First-principles data

[r2SCAN on r2SCAN+rVV10 geometries] hydroxylated α-Al2O3(0001) surface with 15.3 bridging OH groups per nm², intact adsorbed NH, areal coverage of 0.73 per square nanometer (remark: at best metastable, as a reacted form is lower): shift of the vacuum level by the adsorbate (relative to the adsorbate-free surface) = 0.52 eV